Simulation summary

Calculations on Pca2₁ Hf₀.₅Zr₀.₅O₂ with Sc on 3.12% and Ta on 3.12% of the cation sites (σ = 0, single SQS configuration, Hf₁₅Zr₁₅ScTaO₆₄) with DFT (PBEsol) (remark: not checked against measurements) yield a bulk modulus K (VRH) of 212 GPa and a shear modulus (Voigt–Reuss–Hill average) of 108 GPa.